Calculated properties

At the r2SCAN+rVV10 level, a Nb-for-Cu substitution in tetragonal spinel GeCu$_2$O$_4$ (on 1 of 8 sublattice sites) (remark: doubtful: it includes the strain energy of another functional's geometry) shows a ΔE$_{sub}$ of -3.66 eV. According to r2SCAN meta-GGA, a (001)-oriented cubic YPo surface (space group Fm-3m, #225) (t$_{film}$ = 15.6 Å) has a surface energy of 0.12 J m-2.